crystal & case & theory & remark & result \\
\hline
substrate-free ZrO2 film 8 cation layers thick, cut parallel to the (110) plane of the monoclinic P21/c crystal & O → 2 F substitution, 2 per 39 Å² on each side & one-shot HSE06 on r2SCAN+rVV10 orbitals and geometries & not checked against measurements; the k-mesh can miss a band edge & depth of the bulk conduction band minimum below the mean vacuum level of the two faces 5.08 eV \\
freestanding HfO2 membrane with (111) faces and 5 cation layers, derived from the polar oIII polymorph (Pca2_1) & polar direction c, strained -3% along both in-plane directions, compensating ions added per 42 Å² cell: 1 OH⁻ on the positive side, 1 H⁺ on the negative side & one-shot HSE06 on r2SCAN+rVV10 orbitals and geometries & not checked against measurements; sensitive to the arrangement of H; the k-mesh can miss a band edge & electron affinity of the P+ face measured from the bulk EC 1.28 eV; bulk-referenced electron affinity (negative polarization face) 1.24 eV \\
substrate-free Hf0.5Zr0.5O2 film 8 cation layers thick, cut parallel to the (-101) plane of the monoclinic P21/c crystal & alternating Hf/Zr layers, coverage of 3 HCl per 35 Å² surface cell on each side & r2SCAN+rVV10 & not checked against measurements; sensitive to the arrangement of H; the k-mesh can miss a band edge & depth of the bulk conduction band minimum below the mean vacuum level of the two faces 4.17 eV \\
freestanding anatase-phase (I41/amd) TiO2 nanosheet with (110) faces and 4 cation layers & bare surfaces & one-shot HSE06 on r2SCAN+rVV10 orbitals and geometries & not checked against measurements; one-shot gaps come out too wide in this compound; the k-mesh can miss a band edge & electron affinity χ (two-surface average) 3.35 eV; computed bandgap energy (counting any surface states) 4.87 eV \\